AuGaAl (space group F-43m) | DFT-PBE (remark: without LO-TO splitting) | highest zone-center phonon frequency: 215 cm-1
TiN (space group Fm3̄m), using the ZrN cell parameters | revPBE (remark: without LO-TO splitting) | highest zone-center phonon frequency: 237 cm-1